formula; system; functional; remark; solution energy (against a free Co atom) [eV]
extra cobalt atom in sp² amorphous BN; in charge state +1, EF = (E_VBM + E_CBM)/2, averaged over the most favourable site per cell; DD-PBE0 on r²SCAN geometries; "not checked against measurements; the glass is a bond-switching model; the glass settled further in some cells; charge or spin leaves the guest in some cells"; -2.54